Computed values

Compound	Space group	Case	Functional	Remark	Heat of formation [eV atom⁻¹]
AgAlS2	P3m1	-	DFT (LDA)	doubtful: it includes the strain energy of another functional's geometry	-0.8
Co2TeSeS2	P2_1	2 + 2 superlattice	MACE-MPA-0 (machine-learned potential)	-	-0.3